Zr4NiCu (P4/mmm) by HSE06 -> softest optical mode frequency at q = 0 (negative if unstable) 67.26 cm^-1
MgCdZn2O4 (R3m) by r2SCAN -> softest optical mode frequency at q = 0 (negative if unstable) 44.39 cm^-1
K2CdGeSe4 (I-4) by LDA (remark: doubtful: the cell is unstable against strain in DFT) -> C11 59.52 GPa, C12 23.21 GPa, C13 19.37 GPa, C33 25.15 GPa, C44 10.25 GPa
KLaZr2O6 (Imm2) by r2SCAN -> formation energy per atom -3.53 eV/atom
barium iron tantalate (Ba2FeTaO6) (Fm-3m) by r2SCAN (remark: not the ground state) -> net spin moment 0.50 μB/atom
LiSbTe2 (P4mm) by SCAN (remark: doubtful: the gap is so narrow that the bands may be crossed or inverted) -> calculated VBM–CBM gap 0.02 eV
MoNi (Pmma), in the unit cell of MoIr by HSE06 (remark: without LO-TO splitting) -> highest-frequency Γ mode without LO–TO splitting 178 cm^-1
ScIrCoAl (I-4m2) by HSE06 -> D(E) averaged from about 0.4 eV below to about 0.4 eV above E_F 0.124 states/eV per atom